Computed values

formula; system; functional; remark; result
gas-phase reaction Hf(CH2SiMe3)(NMe2)3 → Hf(NMe2)3 + CH2SiMe3; -; PBE0-D3(BJ); not checked against measurements; "bond-breaking enthalpy at 298 K 336.1 kJ/mol; ΔS of reaction at T = 298 K and p = 1 bar 207 J/(mol K)"
amorphous SiO2 with 4.1 OH per nm²; reaction O-H* + SiH3(NiPr2) → O-SiH2(NiPr2)* + H2 (first ligand exchange), 1.45 nm² cell; r2SCAN+rVV10; one patch of a glass that a learned potential made; d(Si–O) of the new bond in the product 1.67 Å
a Si dangling bond (backed by two Ge and one Si) near the interface of HfO2/SiO2 on Si0.75Ge0.25(001) strained to Si; 0.6 Å into the Si0.75Ge0.25 from interface 4, the lower (001) face of Si0.75Ge0.25 against SiO2, total charge 0, reaction: Si-H + NH3 → Si-NH2 + H2; HISS + transition-state theory with a kT/h prefactor; "one path at one site in one model; the bonds that change differ from those named; an end point may not be fully relaxed; more than one step, with one saddle converged; not checked against measurements"; "log10 of the ZPE-corrected forward rate constant in s⁻¹ at 125 °C -3.5; log10 of the ZPE-corrected forward rate constant in s⁻¹ at 400 °C 3.4"
isolated neutral K–Cd diatomic system; lowest electronic state found, the interaction energy over the bare nuclei's repulsion; scalar-relativistic r2SCAN; not checked against measurements; "screening function at an interatomic distance of 0.6 Å 0.0436; screening function at an interatomic distance of 0.7 Å 0.0298; screening function at an interatomic distance of 0.8 Å 0.0204; screening function at an interatomic distance of 0.9 Å 0.0144; screening function at an interatomic distance of 1 Å 0.0105; screening function at an interatomic distance of 1.1 Å 0.00775"